aluminum nitride (space group No. 136) by DFT-HSE06 => calculated band gap 5.20 eV; vs experiment: AlN (2H, P63mc): band gap 6.2 eV (direct)
Ti4W2N7 (space group No. 164), non-spin-polarized by DFT-r2SCAN => energy of formation -1.24 eV/atom
Mn2Pd2B (space group No. 123) by DFT-r2SCAN => density 8.13 g/cm³, energy above competing phases 394 meV/atom, cohesive energy 4.26 eV/atom, states at Fermi level 0.55 per eV per atom
Ag2TiSnO6 (space group P2) by r2SCAN+rVV10 => calculated band gap 0.00 eV
SnGeSi2 (space group P-1), no spin by DFT-r2SCAN => volume 24.4 Å³/atom
Mn2IrPt (space group No. 65) by DFT-r2SCAN => net moment 0.00 μB/atom
La3GaP4 (space group No. 62) by r2SCAN+rVV10 => net moment 0.00 μB/atom
Cd2AsSe4F (space group No. 60) by r2SCAN+rVV10 => net moment 0.00 μB/atom
CdFeO3 (space group No. 62) by DFT-r2SCAN (remark: the magnetic order is undecided) => net moment 0.00 μB/atom
CPN3 (space group No. 5) by r2SCAN+rVV10 => volume 10.6 Å³/atom
Ta2N3 (space group No. 115) by DFT-r2SCAN => calculated band gap 0.00 eV
HfNb2O7 (space group No. 107) by r2SCAN+rVV10 => energy of formation -2.91 eV/atom
VMnC (space group No. 129) by DFT-r2SCAN => net moment 0.00 μB/atom
K2Na4PI3 (space group P-3m1), (01-12) surface by DFT-r2SCAN => ionization energy 2.67 eV
Li2CoO2 (space group No. 164) by r2SCAN+U => calculated least direct gap 3.34 eV
FePTe (space group No. 14) by DFT-r2SCAN => shear modulus 113 GPa, Young's modulus 262 GPa
YPd3Bi3 (space group No. 186) by r2SCAN+rVV10 => density 10.63 g/cm³, energy above competing phases 127 meV/atom, cohesive energy 4.12 eV/atom, states at Fermi level 0.44 per eV per atom
NbRuS4 (space group No. 1) by r2SCAN+rVV10 => energy of formation -0.91 eV/atom
Mn2O(PO4) (space group No. 15) by a test of r2SCAN+U's magnetic order (no splitting calculated) => mean altermagnetic splitting in HSE06 0.000 eV
Li5AgHg3Sb4 (space group No. 215) by r2SCAN+rVV10 => energy of formation -0.38 eV/atom
PtSi2P4 (space group No. 164) by r2SCAN+rVV10 => volume 20.5 Å³/atom
CuCdAlTe3 (space group No. 8), (100) face by r2SCAN+rVV10 (remark: may be polar) => surface energy 0.50 J/m2
AgInSn2As4 (space group No. 82), (101) face by r2SCAN+rVV10 => surface energy 0.71 J/m2
BeAlVSiO6 (space group No. 33) by r2SCAN+U => bulk modulus 243 GPa
Sc2Re (space group No. 63) by DFT-r2SCAN => volume 19.8 Å³/atom
SnSiSe3 (space group No. 9) by rev-vdW-DF2 => volume 29.1 Å³/atom
AuSnF3 (space group No. 143) by r2SCAN+rVV10 => volume 16.5 Å³/atom
MoReOs6 (space group No. 187) by DFT-r2SCAN => energy of formation -0.07 eV/atom
Ni3GaP3 (space group Pmn21) by r2SCAN+rVV10 => energy of formation -0.45 eV/atom
BaIn2RuO6 (space group No. 62) by DFT-r2SCAN => density 6.84 g/cm³, energy above competing phases 115 meV/atom, cohesive energy 4.85 eV/atom
LuScFe8B2 (space group No. 191) by DFT-r2SCAN => shear modulus 91 GPa, Young's modulus 231 GPa
Ba2FeNi2N2 (space group Cmce) by DFT-r2SCAN => bulk modulus 75 GPa